Calculated properties

Within r²SCAN, Tm3AsS2 (Immm) is found to have a bulk modulus B of 101 GPa.
LiLa5Si4ON10 (P1) was studied in r²SCAN, where its bulk modulus B equals 143 GPa.
Within r²SCAN, CaAu6Si2 (P4/mmm) is found to have a bulk modulus B of 118 GPa.
Within r²SCAN, Mn2Fe3Ge (I4_1/amd) is found to have a bulk modulus B of 136 GPa.
Within r²SCAN, AlSiCN (Pmc2_1) is found to have a bulk modulus B of 216 GPa.
walstromite (BaCa2Si3O9) was studied in r2SCAN+rVV10, where its bulk modulus B equals 91 GPa.
Sr5P8 (C2/m) was studied in r²SCAN, where its bulk modulus B equals 49 GPa.
Within r²SCAN, Ag2HgSnTeS3 (P1) is found to have a bulk modulus B of 48 GPa.
YRu2Si2 (I4/mmm) was studied in r²SCAN, where its bulk modulus B equals 160 GPa.
Within r²SCAN, Sr2Pd2Cd (Immm) is found to have a bulk modulus B of 55 GPa.
Within r²SCAN, CsLa2CuSe4 (Cmcm) is found to have a bulk modulus B of 43 GPa.
Within r2SCAN+rVV10, Pb3SnTe4 (Pm-3m) is found to have a bulk modulus B of 45 GPa.
CdAl4As4S (R3m) was studied in r²SCAN, where its bulk modulus B equals 73 GPa.
Within r2SCAN+U+rVV10, CsTlMnCl4 (P2_1/m) is found to have a bulk modulus B of 16 GPa.
Within r²SCAN, NaTa3O8 (P2_1/c) is found to have a bulk modulus B of 127 GPa.
Within r²SCAN, Sc3GeTe2 (R-3m) is found to have a bulk modulus B of 71 GPa.
Rh3Cu (R-3m) was studied in r²SCAN, where its bulk modulus B equals 247 GPa.
Within r²SCAN, Mn2Cr3O12 (P2_1/c) is found to have a bulk modulus B of 31 GPa.
Within r²SCAN, Mg3Ag (P6_3/mmc) is found to have a bulk modulus B of 53 GPa.
Within r²SCAN, Ru3Ir7 (C2/m) is found to have a bulk modulus B of 368 GPa.
ordered Bi2Te2.5S0.5 (Cm) was studied in r2SCAN+D4, where its bulk modulus B equals 26 GPa.
Al2CS (I-42d) was studied in r²SCAN, where its bulk modulus B equals 121 GPa.
NaBi2FeO6 (P2_1) was studied in r2SCAN+U, where its bulk modulus B equals 118 GPa.
Within r2SCAN+U, NaMnVO4 (Pnma) is found to have a bulk modulus B of 86 GPa.